Calculated properties

compound; space group; theory; remark; result
YIn2BiSeS3; Pm; r2SCAN; -; hole mass (harmonic mean over directions) 0.492 m_e
Ag2ZnSiSe4; I-4, tetragonal; PBEsol; -; "hole mass (harmonic mean over directions) 0.278 m_e; shear modulus (Hill average) 17.46 GPa; Young's modulus (Hill average) 47.86 GPa; elastic constant C11 81.12 GPa; elastic constant C12 55.16 GPa"
ordered Na0.5Li0.5BeBi; P-3m1, trigonal; r2SCAN; -; hole mass (harmonic mean over directions) 0.175 m_e
RbKS; P42/mmc; PBEsol; -; "hole mass (harmonic mean over directions) 2.414 m_e; shear modulus (Hill average) 8.42 GPa; Young's modulus (Hill average) 21.97 GPa; elastic constant C11 29.89 GPa; elastic constant C12 15.00 GPa"
ordered AgAlS0.5Te1.5; C2, monoclinic; r2SCAN; -; hole mass (harmonic mean over directions) 0.356 m_e
silver thioarsenate (Ag3AsS4); I-42m, tetragonal; HISS; doubtful; hole mass (harmonic mean over directions) 0.896 m_e
NaBaSb; P4/nmm, tetragonal; r2SCAN; -; hole mass (harmonic mean over directions) 0.330 m_e
GaAlPSb; P-4m2; PBEsol; -; "hole mass (harmonic mean over directions) 0.149 m_e; shear modulus (Hill average) 37.21 GPa; Young's modulus (Hill average) 93.97 GPa; elastic constant C11 123.8 GPa; elastic constant C12 25.97 GPa"